HSE12s predicts that Ta2Ag4AsPO12 [P1] (remark: doubtful: it includes the strain energy of another functional's geometry) has an energy of mixing from Ag2TaAsO6 and Ag2TaPO6 in the P-1 structure of 3.094 meV/atom.